formula; symmetry; theory; result
K2HfTeO6; Fm-3m; HSE06+BSE; "E_b^exc of the direct-exciton ground state 0.612 eV; refractive index n at 589 nm with electron-hole interaction 1.998"
SnPbTi2O6; I4mm; HSE06+BSE; "E_b^exc of the direct-exciton ground state 0.406 eV; energy of the lowest optically active exciton 2.858 eV; refractive index n at 589 nm with electron-hole interaction 2.633"